{"formula": "4H-SiC", "sg": "P63mc", "case": "Ga on Si's site next to interstitial H, in its lowest form at each charge", "xc": "HSE06", "remark": "not checked against measurements", "lowest principal elastic dipole moment at charge 0 (positive sign: defect expands the lattice) [eV]": 6.6, "intermediate eigenvalue of the elastic dipole tensor in charge state 0 (positive for lattice expansion) [eV]": 11.4, "P1 in the 0 charge state (elastic dipole principal values ordered P1 ≥ P2 ≥ P3, positive for dilatation of the crystal) [eV]": 14.3}